Calculated properties

the aqueous equilibrium [MoO(OH)3(H2O)] + C2H5NO2 ⇌ [MoO(C2H4NO2)(OH)2(H2O)] + H2O, ligand, in any protonation state: glycinate / LC-ωPBE-D3(BJ)/SMD//B3LYP-D4 with no outer waters (remark: not checked against measurements, and ωB97M-V/SMD's mean absolute error on binding constants is 9.3 log units) / logarithm of the equilibrium constant (log_10 K) at 25 °C: 3.8
α-cristobalite SiO2(101) surface with 4.9 single silanol groups per nm², band of the torsion of OH bonded to Si (one mode per cell) at the reacting site after the step O-H* + SiMe3(OMe) → O-SiMe2(OMe)* + CH4, 1.6 nm² cell / r2SCAN+rVV10 (remark: not checked against measurements; the product may have lower forms; less sure, as it couples to atoms that were held) / per-cell infrared absorption intensity for light polarized normal to the surface: 5.7 km/mol
monoclinic hafnium(IV) oxide, Sc_{Hf}-V_{O} associate, charge 0, spin 1/2, on the O site with 3 Hf at a mean 2.08 Å, about C1 symmetry, nucleus: O with 3 Hf at 2.04 to 2.16 Å, 3.73 Å from the atom with the most spin / HSE06 hybrid DFT / p-orbital spin population in the atom's PAW sphere: 0.005 electrons
stibnite Sb2S3 (Pnma), interstitial Li / HSE06 hybrid DFT (remark: the carriers may be the host's own; a lower state may be missing; a further charge may be stable; this method missed its lab check) / only stable charge state: 1 e
amorphous In-Ga-Zn oxide (In:Ga:Zn = 2:3:1), O atom (neighbours In at 2.08 Å (which has 6 O), In at 2.13 Å (5 O), In at 2.14 Å (6 O)), defect-free, quenched sample 1, 1 eV broadening, energy scale calibrated to ZnO's measured peak / r2SCAN with a full core hole (remark: not checked against measurements; a learned potential made the glass) / O K-edge XAS peak cross-section (1st of 2 peaks): 0.96 Mb / O K-edge XAS intensity at the top of peak 2 of 2 (as a cross section): 0.65 Mb
N5 Ta4 (I4/m), C_{i} diffusion, on the way C takes a site of N and pushes that atom out, in the slowest direction, within the (001) plane / r2SCAN + harmonic transition-state theory (remark: not checked against measurements; most of the impurity would be trapped at vacancies, so a measured diffusivity would be lower) / common logarithm of the diffusion constant in m² s⁻¹ at 100 °C: -59.9 / common logarithm of the diffusion constant in m² s⁻¹ at 400 °C: -35.5 / common logarithm of the diffusion constant in m² s⁻¹ at 800 °C: -24.1 / activation energy for diffusion from the Arrhenius slope at 400 °C: 4.07 eV / log10 of the diffusion pre-exponential factor D0 (m²/s) at 400 °C: -5.0
the aqueous cleavage of the Si-N bond of Si(OH)3-NH2 (a cluster model of silicon nitride) by HF, 2 further explicit waters, etchant at 1 mol/L, associative path / ωB97M-V/SMD//B3LYP-D4 (remark: this method missed its lab check) / relative Gibbs energy of the pre-reactive complex (25 °C, separated reactants as zero): 3.5 kJ/mol / ΔG‡(TS1) vs. separated reactants (Si–F formation, 25 °C): 18.8 kJ/mol / G_rel of the intermediate (adduct, 25 °C, separated reactants as reference): -47.8 kJ/mol / ΔG(isolated reactants → transition state 2) for cleavage of the Si–N bond at 25 °C: -25.9 kJ/mol / Gibbs free energy of the product complex relative to the separated reactants at 25 °C: -50.3 kJ/mol
H2 adsorbed on Rh(111) precovered with 11.9 F per nm², 1.01 nm² cell / r2SCAN+rVV10//rev-vdW-DF2 (remark: the same calculation in rev-vdW-DF2 missed its lab check on clean surfaces; it may split as it lands; the slab's lower magnetic state isn't used) / ΔΔE_ads vs. clean surface (positive = weaker binding): 0.22 eV